At the HSE06+D3(BJ) level, tetragonal zinc monoselenide in P4/nmm (+1.5% biaxial strain in the (001) plane) shows a calculated lowest direct bandgap of 2.373 eV. When unstrained ZnSe (sphalerite, F-43m) is measured, the band gap is 2.58 eV (at Γ). According to GW (G0W0 from PBE), trigonal AlGa$_2$PAs$_2$ in P3m1 (+1% biaxial strain in the (0001) plane) has a calculated lowest direct bandgap of 1.304 eV. According to HSEsol, rhombohedral Ti$_2$AlCuO$_6$ in R3 (+2.4% biaxial strain in the (0001) plane) has a calculated lowest direct bandgap of 2.249 eV. According to DFT (LDA), trigonal Mo$_2$SSe$_3$ in P$\bar{3}$m1 (-0.75% biaxial strain in the (0001) plane) has a calculated lowest direct bandgap of 1.581 eV. At the PBEsol+D3(BJ) level, monoclinic Al$_3$GaZn$_2$O$_8$ in Cm (+1.5% biaxial strain in the (001) plane) shows a calculated lowest direct bandgap of 2.074 eV. At the PBE0 level, rhombohedral Hg$_6$SSe$_5$ in R3 shows a calculated lowest direct bandgap of 0.747 eV. At the HSEsol level, Cd2Sc2InGaO8 in C2/m (-2% biaxial strain in the (010) plane) shows a calculated lowest direct bandgap of 3.266 eV. At the HSE06@PBE level, hexagonal alpha-dialuminum trisulfide (+2% biaxial strain in the (0001) plane, other dimensions held) shows a calculated lowest direct bandgap of 4.283 eV. In experiments on unstrained Al2S3 (P61), the band gap is 4.1 eV. At the DFT-r2SCAN level, orthorhombic B$_5$N$_2$As$_3$ in Imm2 (at 16 GPa) (remark: doubtful: the gap is so narrow that the bands may be crossed or inverted) shows a calculated lowest direct bandgap of 0.088 eV. At the GW (G0W0 from PBE) level, rhombohedral Ga$_5$P$_3$As$_2$ in R3m (-2.25% biaxial strain in the (0001) plane) shows a calculated lowest direct bandgap of 1.803 eV. Measurements on GaP0.6As0.4 (alloy, F-43m) find a smallest direct gap of 2.16 eV (polycrystal, 1e+17 carriers per cm³, 300 K, electroreflectance). According to DFT-r2SCAN, a 2D sheet of InSbSeTe$_2$ has a calculated lowest direct bandgap of 0.959 eV. At the r2SCAN+D4 level, tetragonal AgLi$_4$Br$_5$ in I4/mmm (at 1 GPa) shows a calculated lowest direct bandgap of 4.095 eV.